1. amorphous InGaZnO4 (cooled at 3 K/ps), Zn atom (bonded to 4 O; 2.96 Å from the defect) at an O vacancy holding one H (charge +1; as H on metal; the missing O was bonded to 3 Ga; nearest metals Ga at 1.6 Å, Ga at 2.1 Å, Ga at 2.7 Å, Ga at 2.8 Å and In at 3.3 Å): DFT (r2SCAN) (remark: not checked against measurements; a learned potential made the glass; includes a lasting rearrangement of the glass; without the cell's charged background, about 0.2 eV higher per unit of positive charge; with the core hole its sign may differ) initial-state Zn 1s core-level binding energy shift relative to the Zn average in the defect-free film -0.26 eV, Zn 1s binding energy shift in the initial-state approximation, relative to the same atom without the defect -0.08 eV